[DFT-LDA] Fe3NiO4 (space group #47) (remark: doubtful: it includes the strain energy of another functional's geometry): formation energy from the elements = -1.04 eV per atom
[PET-OMat-S (machine-learned potential)] SiC (space group #156): formation energy from the elements = -0.06 eV per atom; vs observed: SiC (3C, F-43m): formation enthalpy -62.7 kJ/mol (298 K)
[GGA-PBEsol] MgHfSi (space group #194): formation energy from the elements = -0.20 eV per atom
[SevenNet-l3i5 (machine-learned potential)] Mn3GaN (space group Pm-3m): formation energy from the elements = -0.36 eV per atom
[PET-OMat-S (machine-learned potential)] Sc2BN3 (space group Immm): formation energy from the elements = -0.74 eV per atom
[GGA-PBEsol] Pb2LaNbO6 (space group Pmm2): formation energy from the elements = -2.26 eV per atom
[MACE-MPA-0+D3(BJ) (machine-learned potential)] CaSnO3 (space group P4mm): formation energy from the elements = -2.38 eV per atom
[TPSS] Sc4InBN6 (space group Cm) (remark: doubtful: it includes the strain energy of another functional's geometry): formation energy from the elements = -1.12 eV per atom
[GGA-PBE] Ga7P4As3 (space group Cm) (remark: doubtful: it includes the strain energy of another functional's geometry): formation energy from the elements = -0.40 eV per atom
[GGA-PBEsol] DyScTe2 (space group #166): formation energy from the elements = -1.37 eV per atom
[GGA-PBEsol] Ca2ZrPbO6 (space group #123) (remark: doubtful: it includes the strain energy of another functional's geometry): formation energy from the elements = -2.39 eV per atom
[GGA-PBEsol] Na2Se (space group #194): formation energy from the elements = -0.93 eV per atom; vs observed: Na2Se (Fm-3m): formation enthalpy -343.2 kJ/mol
[PBE+D3(BJ)] SbInSeTe2 (space group #160): formation energy from the elements = -0.25 eV per atom
[GGA-PBEsol] Li2Ag3F6 (space group #12): formation energy from the elements = -1.72 eV per atom
[GGA-PBE] Y3Ni4Ge4 (space group #71): formation energy from the elements = -0.74 eV per atom
[GGA-PBEsol] As3Se2S (space group #164): formation energy from the elements = 0.08 eV per atom